Computed values

compound & symmetry & system & method & defect formation energy [eV] \\
\hline
GaAl$_{3}$As$_{4}$ & Amm2 & neutral interstitial F, 32-atom cell, from the pure elements & PBEsol & -2.34 \\